{"formula": "isolated Fe adatom at a close-packed step edge of Nb(110)", "xc": "DFT (PBEsol)", "remark": "the adatom is metastable, as it's lower once it enters or rearranges the surface", "distance to the nearest Nb atom (at the step's foot) [Å]": 2.32, "Bader charge (at the step's foot) [e]": -0.54, "magnitude of its Hirshfeld spin moment (at the step's foot) [μB]": 2.01}